DFT results

lithium scandium plutonium telluride (Li2ScPuTe4) in P2/m was studied in HSE06 hybrid DFT, where its calculated band gap Eg equals 1.31 eV. Y3Ga3V2O12 in C2/c was studied in r2SCAN+U, where its calculated band gap Eg equals 1.70 eV. Ca6AlCr3Si6O24 in C2/c was studied in HSE06 hybrid DFT, where its calculated band gap Eg equals 5.35 eV. Within r2SCAN meta-GGA, Y5SeS5 in C2/m is found to have a calculated band gap Eg of 0.00 eV. Within HSE06 hybrid DFT, titanium palladium germanide (TiPdGe) in P6_3mc is found to have a calculated band gap Eg of 0.00 eV. Ba4RhAsBr2 in P2/m was studied in r2SCAN+rVV10, where its calculated band gap Eg equals 1.08 eV. NaAc2PtO6 in P21/c was studied in r2SCAN meta-GGA, where its calculated band gap Eg equals 0.00 eV. potassium terbium bismuth telluride (K3Tb2BiTe6) in C2/m was studied in HSE06 hybrid DFT (remark: 4f levels left out), where its calculated band gap Eg equals 2.64 eV. Within r2SCAN+U, Rb2PaPuO6 in P4/mmm is found to have a calculated band gap Eg of 1.85 eV. Within HSE06 hybrid DFT, lanthanum scandium nickel arsenide (LaScNi2As2) in P-3m1 is found to have a calculated band gap Eg of 0.00 eV. indium gallium rhodium oxide (In12Ga4Rh2O15) in Pmn2_1 was studied in r2SCAN meta-GGA, where its calculated band gap Eg equals 1.95 eV. strontium cadmium chloride (Sr2CdCl6) in P2_1/c was studied in HSE06 hybrid DFT, where its calculated band gap Eg equals 5.74 eV. Within HSE06 hybrid DFT, C10H16O4S2 in P-1 is found to have a calculated band gap Eg of 4.76 eV. silver magnesium molybdenum oxide (Ag3Mg4Mo6O24) in P-1 was studied in r2SCAN meta-GGA, where its calculated band gap Eg equals 0.00 eV. Within r2SCAN meta-GGA, intermetallic MgCo3Ga2 in P4/mmm is found to have a calculated band gap Eg of 0.00 eV. Within HSE06 hybrid DFT, gallium vanadium oxide (GaVO3) in P6_3/mmc is found to have a calculated band gap Eg of 2.85 eV. C19H14N2O3 in P-1 was studied in r2SCAN+rVV10, where its calculated band gap Eg equals 2.98 eV. Within HSE06 hybrid DFT, strontium iridium silicide (SrIr2Si2) in P4/nmm is found to have a calculated band gap Eg of 0.00 eV. Rb2KIF6 in P-1 was studied in HSE06 hybrid DFT, where its calculated band gap Eg equals 5.02 eV. Within HSE06 hybrid DFT, barium iron iridium oxide (Ba2FeIr3O12) in R-3m is found to have a calculated band gap Eg of 0.41 eV. Within HSE06 hybrid DFT, Np2H2TeS in P-3m1 is found to have a calculated band gap Eg of 1.41 eV. thallium vanadium chloride (TlV2Cl6) in C2/m was studied in r2SCAN+U+rVV10, where its calculated band gap Eg equals 0.00 eV. Within HSE06 hybrid DFT, Ac2ScVO6 in P21/c is found to have a calculated band gap Eg of 2.77 eV. Within HSE06 hybrid DFT, BaCuSnAs2 in C2/m is found to have a calculated band gap Eg of 0.00 eV. Within HSE06 hybrid DFT, Rb2H7P3O9 in P-1 is found to have a calculated band gap Eg of 8.12 eV. gadolinium ruthenium oxide (GdRuO4) in P-1 was studied in HSE06 hybrid DFT, where its calculated band gap Eg equals 1.86 eV. Within HSE06 hybrid DFT, CoFe(PO4)2 in P2_1/m is found to have a calculated band gap Eg of 2.83 eV. LiYPt2Ge2 in P-3m1 was studied in r2SCAN meta-GGA, where its calculated band gap Eg equals 0.00 eV. Within HSE06 hybrid DFT, potassium hexachlorohafnate(IV) (K2HfCl6) in P2_1/c is found to have a calculated band gap Eg of 5.59 eV. Within r2SCAN meta-GGA, intermetallic HfZr3V8 in R3m is found to have a calculated band gap Eg of 0.00 eV. MgGa2TeSe6 in C2/c was studied in HSE06 hybrid DFT, where its calculated band gap Eg equals 1.46 eV. cesium sodium gallium chloride (Cs2NaGaCl6) in P-3m1 was studied in HSE06 hybrid DFT, where its calculated band gap Eg equals 4.81 eV.